| Formula | Space group | Case | Method | Remark | Result |
|---|---|---|---|---|---|
| ordered PtSSe0.5Te0.5 | P3m1, trigonal | Ga substituting for Pt (next to 3 S and 3 Te), x_Ga = 25% | LDA | doubtful: the average over energy may be far from the value at the Fermi level itself, and can even change the other way | density of states within about 0.4 eV of the Fermi level 0.275 states/eV per atom |
| thiospinel LiTi2S4 | - | - | PBEsol | doubtful | density of states within about 0.4 eV of the Fermi level 0.482 states/eV per atom; largest spin moment on one atom 0.000 μB |
| IrCu | P4/mmm, tetragonal | - | r²SCAN | - | density of states within about 0.4 eV of the Fermi level 1.317 states/eV per atom |
| 211 MAX phase Nb2AlC | - | neutral C vacancy, simulation box of 32 atoms | PBEsol | - | density of states within about 0.4 eV of the Fermi level 0.431 states/eV per atom |
| Cu | Fm-3m | Zn substituting for Cu, 1 in 27 | PBEsol | doubtful | density of states within about 0.4 eV of the Fermi level 0.285 states/eV per atom |
| fcc In | - | - | PBEsol | - | density of states within about 0.4 eV of the Fermi level 0.444 states/eV per atom |
| B20 NiSi | P213 | neutral C interstitial, 32-atom cell | PBEsol | - | density of states within about 0.4 eV of the Fermi level 0.335 states/eV per atom |
| Rh3Si2 | P-3m1 | Co substituting for Rh (12-fold site), 1 in 18 | r²SCAN | - | density of states within about 0.4 eV of the Fermi level 0.232 states/eV per atom |